* B2 TaRu (space group Pm-3m), 3 GPa: DFT-PBEsol D(E) averaged from about 0.2 eV below to about 0.2 eV above EF 1.514 states/eV per atom, avg. Fermi velocity vF 3.529 10⁵ m/s
* A15 V3Pd: DFT-PBEsol D(E) averaged from about 0.2 eV below to about 0.2 eV above EF 1.609 states/eV per atom
* IrCo5Ag2 (space group Amm2): DFT-r2SCAN D(E) averaged from about 0.2 eV below to about 0.2 eV above EF 0.694 states/eV per atom, degree of spin polarisation around EF -63.90 %, highest spin moment of any atom 2.105 μ_B
* D022 niobium trialuminide: DFT-HSE06 D(E) averaged from about 0.2 eV below to about 0.2 eV above EF 0.073 states/eV per atom